crystal; symmetry; system; theory; remark; binding energy of the complex (positive if association is favoured) [eV]
Cu; Fm-3m; Al-Ti pair (Al on Cu's site and Ti on Cu's site), 108-site supercell, 4.41 Å apart, on lattice sites 4.37 Å apart, sharing 2 host neighbours; RPBE on rescaled r2SCAN geometries; the same calculation in r2SCAN missed its lab check on indium's pairs in Cu and Ag; 0.018